Simulation summary

monoclinic HfO2 (P21/c), Nb on Hf's site next to a vacancy of O, charge +1, on the O site with 4 Hf at 2.14 to 2.25 Å by r2SCAN meta-GGA (remark: the vacancy's electrons may be shared out unevenly) => Bader charge of one Hf atom 2.8 Å from the defect center 2.54 e, Bader charge of one O atom 3.0 Å from the defect center -1.25 e, Bader charge on a single O atom at 3.1 Å from the defect centre, the lower of 2 distinct values there -1.38 e, Bader charge of one O atom 3.1 Å from the defect center (higher value of the 2 types at that distance) -1.30 e, Bader charge of one O atom 3.3 Å from the defect center -1.37 e, Bader charge of one O atom 3.5 Å from the defect center -1.30 e
low-cristobalite SiO2(101) (single-silanol coverage: 4.9 nm⁻²), band of the bend of CH bonded to two C and Ru (the 5th highest in wavenumber of 6 such; 2 modes per cell) at the reacting site before the step O-Ru(C5H5)(CO)2* + H2O → O-Ru(OH)(CO)2* + CpH (earlier: RuCpEt(CO)2 binds at O-H and loses Et as C2H6), 1.6 nm² per periodic cell by r²SCAN+rVV10 (remark: such values missed their lab check in r2SCAN+rVV10) => intensity-weighted average harmonic wavenumber 949 cm-1, harmonic frequency with H replaced by D 770 cm-1